When a free-standing (001) slab of monoclinic (P21/c) HfO2 with 6 cation layers (2×1 cell, bare, doped with 1 Si for Hf per 53 Å² cell, dopants in the outermost cation layer) is calculated with PBEsol on r2SCAN+rVV10 geometries (remark: not checked against measurements; includes a lasting rearrangement of the host), the Si solution energy E_sol (α-cristobalite as source, monoclinic HfO2 as by-product) is -0.440 eV per Si and the E_vac offset change vs. undoped film (dopant-side face − far face) is 0.76 eV.